Calculated properties

Hf₂Zr₄Nb₂CN₇ in C2/m, close pair by DFT (PBEsol) (remark: doubtful) → energy change ΔE on forming the pair from isolated defects 0.062 eV
NiTeO₄ in Imma, neutral O vacancy (V_O) (next to 1 Ni and 2 Te), 24-atom cell by r2SCAN+rVV10 (remark: not the ground state) → net spin magnetization integrated over the cell 8 Bohr magnetons, maximum spin magnetic moment on a single atom 1.655 Bohr magnetons
Ni₄Co₈PdPt₃ in P3m1 by DFT (PBEsol) → formation energy from the elements 0.0 eV per atom
YSiTe₃ in P3̄1m, nanosheet, 1 layer by LDA+SOC → valence band maximum below the vacuum level 5.6 eV
ordered In₀.₇₅Ga₀.₂₅Se₀.₂₅S₀.₇₅ in Pm, Sn on the In site (Sn_In) (next to 1 In and 3 S), 1 in 12 by DFT (PBEsol) (remark: doubtful: it relaxed to a cell whose proportions differ from the given one's by over 8%) → substitution energy E_sub 0.8 eV
MnSe in Amm2, Sb substituting for Se (5-fold site), 1 in 12 by DFT (PBEsol) (remark: doubtful) → net spin magnetization integrated over the cell 0.069 Bohr magnetons, maximum spin magnetic moment on a single atom 3.597 Bohr magnetons
ScRhSi₃ in Cmmm by DFT (PBEsol) → calculated VBM–CBM gap 0.0 eV
CaNbB₄(112̄0) slab in P6/mmm, 4.6 Å film by DFT (PBEsol) (remark: doubtful) → electronic DOS in a window of about ±0.2 eV centered on the Fermi energy 0.302 states/eV per atom
TlCrVI₆(112̄0) slab in P312, 14.2 Å film by DFT (LDA) (remark: doubtful: the gap is so narrow that the bands may be crossed or inverted) → calculated VBM–CBM gap 0.1 eV
ordered Hf₀.₂₅Zr₀.₇₅TiN in Pm, neutral interstitial Zr (Zrᵢ), 24-atom cell by DFT (r2SCAN) (remark: doubtful: the average over energy may be far from the value at the Fermi level itself, and can even change the other way) → electronic DOS in a window of about ±0.4 eV centered on the Fermi energy 0.476 states/eV per atom
Cu₃VS₂Te₂ in Cmm2 by DFT (r2SCAN) → cell parameter a 7.798 Å, b 8.203 Å, c-axis lattice parameter 5.620 Å
Li₂SiSe₃ in Cmc2₁ by DFT (LDA) → formation energy from the elements -0.9 eV per atom